Simulation summary

[DFT (PBE)] BST50 (BaSrTi₂O₆) in P4/mmm, P = 1.5 GPa: cell parameter a = 5.624 Å, length of lattice vector c = 3.971 Å, ρ = 5.509 g cm⁻³, ⟨d_NN⟩ = 2.150 Å, shortest Ti–X distance (X in the first shell) = 1.985 Å, distance from Ti to its farthest first-shell neighbor = 1.989 Å
[DFT-LDA] 2H-silver, under biaxial strain of -0.75% in the (112̄0) plane: density of electronic states g(E) within roughly 0.2 eV on either side of the Fermi level = 0.292 states/eV per atom, average electron speed at the Fermi level = 12.92 10⁵ m/s
[PET-OMAD-S (machine-learned potential)] TiW₄ in R3̄m: formation enthalpy = -0.09 eV/atom
[DFT (PBE)] ZrSn3S8 in R-3m, +0.75% biaxial strain in the (0001) plane: energy relative to the unstrained structure = 0.716 meV/atom, average in-plane stress (tensile positive) = 0.614 GPa
[Stillinger-Weber (force field)] CdSSeZn in R3m: incompressibility = 68 GPa
[MACE-MPA-0 (machine-learned potential)] C₂CoLu₂Ru in Pmmm: atomic volume = 14.8 Å³/atom
[RPBE] HgMg₂Se₃ in P3̄m1, cell parameters taken from PbMg₂Se₃: minimum optical phonon frequency ω_min at the Γ point (imaginary modes negative) = -58.07 1/cm
[MACE-MPA-0 (machine-learned potential)] NdIr3B2 in P6/mmm, +1.2% uniaxial strain along [11-20]: energy relative to the unstrained structure = 1.923 meV/atom, uniaxial normal stress (compression negative) = 3.669 GPa
[PW91] MnIr2NiAl4 in Cmmm: magnetic moment = 0.12 μB/atom
[revPBE] HgY in Pm3̄m, cell parameters taken from MgY: density of electronic states g(E) within roughly 0.2 eV on either side of the Fermi level = 1.036 states/eV per atom, average electron speed at the Fermi level = 3.689 10⁵ m/s
[PET-OMat-S (machine-learned potential)] Co₂GeNi₂Si in P3m1: formation enthalpy = -0.30 eV/atom
[DFT (PBEsol)] F₄HgRb₂ in I4/mmm, P = 1 GPa: atomic volume = 20.1 Å³/atom